compound & space group & system & functional & remark & common logarithm of the equilibrium Cl-to-host atom ratio in solid solution at 100 °C & common logarithm of the equilibrium Cl-to-host atom ratio in solid solution at 400 °C & common logarithm of the equilibrium Cl-to-host atom ratio in solid solution at 800 °C \\
\hline
Mo2C (dimolybdenum carbide) & Pbcn & Cl interstitial, at 1 bar Cl2, assuming no compound formation & PBEsol on rescaled r²SCAN geometries & not checked against measurements; the lowest interstitial has a host atom off its site, which may take a high barrier to reach; in the undisturbed crystal it would dissolve less, bind to vacancies more strongly and perhaps move faster & -69.7 & -40.9 & -27.5 \\
MoSi2 (molybdenum disilicide) & I4/mmm & Cl interstitial, in equilibrium with HCl and H2 at 1 bar each, compound phases excluded & r2SCAN & not checked against measurements & -129.8 & -74.0 & -48.0 \\
IrSi & Pnma & interstitial Cl, under 1 bar each of HCl and H2, if no compound forms & PBEsol on rescaled r²SCAN geometries & not checked against measurements; the small cell strains the interstitial, raising its energy & -79.9 & -46.6 & -31.0 \\
HfN & Fm-3m & interstitial Cl, Cl takes a site of N and pushes that atom out, under 1 bar each of HCl and H2, if no compound forms & r2SCAN & not checked against measurements; the small cell strains the interstitial, raising its energy & -117.5 & -67.3 & -43.9 \\